Computed values

Calculations on Ta4Pt (Fmmm) with r2SCAN+D3(BJ)+SOC yield an average DOS within approximately ±0.4 eV of the Fermi level of 0.949 states/eV per atom. With MS0, we obtain for HfNi2Si2 (Fmmm) an average DOS within approximately ±0.4 eV of the Fermi level of 0.530 states/eV per atom.